Calculated properties

the filling of voids (a learned potential's choice of filling) run on rhombohedral calcium tungsten oxide (Ca3WO6) [No. 148], element: Ca finished: moles of Ca atoms taken up per mole of host formula units = 1